Computed values

GFN1-xTB (tight binding) run on In3PAs2 in Cm finished: energy difference ΔE with respect to the Pm arrangement having 44% dissimilar-atom pairs = 2.759 meV per atom